Calculated properties

compound & symmetry & case & method & remark & ⁵⁵Mn Fermi contact parameter [MHz] & A$_{aniso}$(⁵⁵Mn) (A∥ = A$_{iso}$ + 2A_aniso) [MHz] \\
\hline
wurtzite GaN & P63mc & F on N's site next to Mn on Ga's site, charge +2, spin 2, about Cs symmetry, nucleus: Mn with 3 N at 1.90 to 1.92 Å and 1 F at 2.29 Å, part of the defect and with the most spin & PBEsol on HSE06 geometries & transition-metal guests' couplings missed their lab check; the orbital term is left out, and may be large & 22.5 & 21.2 \\